Computed values

Compound; Space group; Functional; Single-crystal elastic constant C44 [GPa]; Single-crystal elastic constant C55 [GPa]; Single-crystal elastic constant C66 [GPa]; Single-crystal elastic constant C15 [GPa]; Single-crystal elastic constant C25 [GPa]; Single-crystal elastic constant C35 [GPa]
Y₆AsTe₅; C2/m; r2SCAN+rVV10; 51.9; 51.6; 33.6; -22.3; 22.1; 0.7